Calculated properties

Crystal  Space group  System  lab value  Functional  Remark  Result
TaSTe  I-4m2  (001) surface, 10.4 Å film  -  vdW-DF2  -  density of states within about 0.2 eV of the Fermi level 0.325 states/eV per atom
anti-bixbyite beryllium phosphide  -  -  -  PBEsol  -  formation energy -0.2 eV per atom
gallium selenide  C2/m, No. 12  2D slab, 3L  -  r2SCAN  -  electron effective mass 0.36 electron masses
Ge1 N8 Si5  I-4, No. 82  -  -  r2SCAN  -  lattice constant a 6.489 Å; lattice constant c 6.532 Å
L11 PtCu  -  Pt(Cu)[0], calculated in a cell of 32 atoms  -  PBE  -  density of states within about 0.4 eV of the Fermi level 0.592 states/eV per atom
In2 Se1 Te1  R3m, No. 160  -  -  PET-OMAD-S+D3(BJ) (machine-learned potential)  -  volume 30 Å³ per atom
WZ aluminum arsenide  -  S(As), sublattice concentration 1/18  -  HSEsol  doubtful  net spin moment of the cell 1 μB
Ge2 Sn3  C2/m, No. 12  Ge(Sn)[0] (next to 3 Ge and 1 Sn), in the tin-rich limit, using a cell of 30 atoms  -  SevenNet-l3i5 (machine-learned potential)  -  formation energy 0.1 eV
Cu2 Ni1  Immm, No. 71  (010) facet, 3.5 Å thick film  -  r2SCAN  -  surface energy 2.0 J/m²
hcp Ag  P63/mmc  (0001) surface, 9.5 Å film  bulk Ag (Fm-3m): band gap 0 eV (a metal, no gap)  r2SCAN  -  theoretical band gap 0.0 eV
Si3 Sn1  Pmma, No. 51  (100) facet, 4.0 Å slab, dangling bonds saturated with H  -  RPBE  doubtful: it includes the strain energy of another functional's geometry  surface energy relative to the bulk and H2 molecules 0.123 J/m²
Ge1 Si1  P3m1, No. 156  Al(Si), sublattice concentration 1/18  Si0.5Ge0.5 (alloy, amorphous): optical gap 1.43 eV (film, hydrogenated a-Si,Ge:H, about 50 at.% Ge, magnetron sputtered, Tauc plot)  PBE  -  theoretical widest gap near the Fermi level 0.306 eV; theoretical gap between filled and empty levels 0.000 eV
Bi1 In1 Se3  -  2D slab  -  HSE06  -  electron affinity 5.0 eV
C1 Ge1 Si1 Sn1  P63mc, No. 186  Ga(Ge), sublattice concentration 1/8  -  MACE-MPA-0 (machine-learned potential)  -  substitution energy 0.3 eV
Ge1 Pt2 Si1  P21/c, No. 14  -  -  PET-OMAD-S (machine-learned potential)  -  formation energy -0.6 eV per atom
Ni2GaSb  Pmn21  (100) surface, 5.5 Å film  -  PBE  -  density of states within about 0.2 eV of the Fermi level 0.752 states/eV per atom
Ga1 O3 Sc1  C2/m, No. 12  -  -  PBEsol  -  static dielectric constant 13
Ge1 Si1 Sn1  P3m1, No. 156  Tl(Sn) (next to 4 Ge), sublattice concentration 1/8  -  rSCAN  -  density of states within about 0.4 eV of the Fermi level 0.125 states/eV per atom
Bi2 Cl1 Lu1 O4  P4/mmm, No. 123  Bi(i)[0], calculated in a cell of 32 atoms  -  PBE  doubtful  net spin moment of the cell 0.928 μB; largest spin moment on one atom 0.308 μB
Ni1 Pd1 Si2  P21/m, No. 11  v(Pd)[0], 32-atom cell, μ_i = μ_i(pure element)  -  r2SCAN  doubtful: it includes the strain energy of another functional's geometry  formation energy 2.5 eV
Al1 Ga1 Sb2  P-4m2, No. 115  -  -  PET-OMat-S (machine-learned potential)  -  bulk modulus 48 GPa
N6 Sc5 Y1  C2/m, No. 12  v(N)[0] (next to 5 Sc and 1 Y), 36-atom cell, μ_i = μ_i(pure element)  -  PBE  doubtful: it includes the strain energy of another functional's geometry  formation energy 3.7 eV
LiPSe2  Cc  neutral Li-on-P antisite, under +2.4% of biaxial strain in the (100) plane (on the ordered crystal's own axes), 32-atom cell  -  PBE  -  mean outward shift of the defect site's first shell of neighbours 0.156 Å; largest shift of a host atom 0.795 Å
Al3 Th1  P63/mmc, No. 194  -  -  r2SCAN  -  density of states within about 0.4 eV of the Fermi level 0.456 states/eV per atom
zinc-blende AlP  F-43m  (110) surface, 5.8 Å film  bulk AlP (F-43m): band gap 2.45 eV (300 K, indirect)  GLLB-SC  -  theoretical band gap 1.4 eV
cesium triiodide  Pnma, No. 62  (010) facet, 10.2 Å thick film  -  PBEsol  -  electron affinity 3.8 eV
C1 Ca1 O1  I4mm, No. 107  (100) facet, 3.6 Å thick film  -  PBEsol  -  surface energy 0.6 J/m²
β-NaFeO2-type magnesium silicon nitride  -  (100) facet, 10.6 Å thick film  -  AM05  -  electron affinity 2.3 eV
H1 I1 Se2 Y2  Pmm2, No. 25  S(Se) (10-fold site), sublattice concentration 1/8  -  LDA  doubtful: it includes the strain energy of another functional's geometry  substitution energy -0.4 eV
O4 Sn3 Zn1  Cmmm, No. 65  -  -  PBE  -  density of states within about 0.4 eV of the Fermi level 0.229 states/eV per atom
cadmium selenide  -  (10-10) thin film, thickness ≈ 11 Å, S substituted for the outermost Se  -  LDA  -  ionization energy 6.0 eV
Hf1 S2 Se2 Sn1  Pm, No. 6  -  -  PET-OMat-S+D3(BJ) (machine-learned potential)  -  lowest optical phonon at the zone centre (negative if imaginary) 52.11 cm⁻¹